Calculated properties

CdZnSSe (P3m1), neutral antisite cadmium on the zinc sublattice (next to 1 S and 3 Se), periodic cell with 32 atoms; GGA-PBE; mean outward displacement of first-shell atoms from the defect site: 0.139 Å; largest displacement of a host atom: 0.141 Å
Sr2CaF6 (P-3m1), neutral antisite strontium on the calcium sublattice, periodic cell with 36 atoms; LDA; mean outward displacement of first-shell atoms from the defect site: 0.079 Å; largest displacement of a host atom: 0.106 Å